Simulation summary

[r²SCAN] BeSr2N2 (No. 139): lowest zone-center optical phonon frequency (negative if imaginary) = 109.9 cm^-1, orientationally averaged electronic relative permittivity ε_r,∞ = 5.028, direction-averaged n(0) = 2.242
[PET-OMat-S (machine-learned potential)] Co2IrNb (No. 123), (110) biaxial strain, ε = -0.8%: lowest zone-center optical phonon frequency (negative if imaginary) = 143.9 cm^-1